Calculated properties

| Formula | Symmetry | System | Method | Dopant's formation energy in mid-gap [eV] |
|---|---|---|---|---|
| Rb12S24SnZn17 | #5 | lithium at the zinc position (Li_Zn) | the study of a defect (r²SCAN, against HSE06's band edges, with one trapped carrier's self-interaction removed) | -0.14 |
| GeS2 | Fdd2 | Ga on Ge's site | the study of a defect (r²SCAN, against HSE06's band edges, with one trapped carrier's self-interaction removed) | 0.32 |
| wolframite-type ScTaO4 | P2/c | Mg on Sc's site | the study of a defect (r²SCAN, against HSE06's band edges, with one trapped carrier's self-interaction removed) | -0.27 |
| KNa3Ga4O8 | P-4 | Zn on Ga's site | the study of a defect (r²SCAN, against HSE06's band edges, with one trapped carrier's self-interaction removed) | 0.52 |
| Cu2Nb2O2Rb3Te6Tl | #4 | antimony at the tellurium position (Sb_Te) | the study of a defect (r²SCAN, against HSE06's band edges, with one trapped carrier's self-interaction removed) | 1.35 |
| CsSbSe2 | #14 | tin at the antimony position (Sn_Sb) | the study of a defect (r²SCAN, against HSE06's band edges, with one trapped carrier's self-interaction removed) | 0.45 |
| Ba8La6H32Se | R-3 | K on Ba's site | the study of a defect (r²SCAN+rVV10, against HSE06's band edges) | 1.31 |
| As4ClCs3O12Ta2 | #166 | germanium at the arsenic position (Ge_As) | the study of a defect (r²SCAN, against HSE06's band edges) | 1.27 |